Calculated properties

When HfZr4Ge3 (211) [I4/mcm, tetragonal] is calculated with r2SCAN meta-GGA, the surface energy γ is 1.93 J m⁻².
When Zr3TaN2 (101) [Cmcm, orthorhombic] is calculated with r2SCAN meta-GGA, the surface energy γ is 2.09 J m⁻².
We ran r2SCAN meta-GGA on the (010) surface of HgZn2Be3Te6 [Pmc21] and found that its surface energy γ is 0.21 J m⁻².
When the (01-12) surface of Sc3Hf2B4N3 [R-3m] is calculated with r2SCAN meta-GGA, the surface energy γ is 2.43 J m⁻².
When MnCo3Al4 (01-18) [R-3m, rhombohedral] is calculated with r2SCAN meta-GGA, the surface energy γ is 1.94 J m⁻².
When ScCuSb (0001) [R3m, rhombohedral] is calculated with r2SCAN meta-GGA, the surface energy γ is 1.25 J m⁻².
We ran r2SCAN meta-GGA on GaZrSe (001) [P4/nmm, tetragonal] and found that its surface energy γ is 0.33 J m⁻².
We ran r2SCAN meta-GGA on orthorhombic Cu2GeSe3 (011) and found that its surface energy γ is 0.40 J m⁻².
We ran r2SCAN meta-GGA on pyrochlore Lu2Ti2O7 (110) [Fd-3m, cubic] and found that its surface energy γ is 1.34 J m⁻².
When the (101) surface of Mg2MnN2 [Ibam] is calculated with r2SCAN+rVV10, the surface energy γ is 1.65 J m⁻².
When the (100) surface of OsGe [P213] is calculated with r2SCAN meta-GGA, the surface energy γ is 1.84 J m⁻².
When CeHf3O8 (11-1) [P1, triclinic] is calculated with r2SCAN meta-GGA (remark: may be polar), the surface energy γ is 1.27 J m⁻².